tetragonal La-Ru-Ga compound La₂RuGa₁₂ in P4/nbm, No. 125; r2SCAN; calculated bandgap 0.00 eV
rhombohedral sodium lead indium chloride NaPb₂InCl₆ in R3, No. 146; r²SCAN+rVV10; calculated bandgap 2.91 eV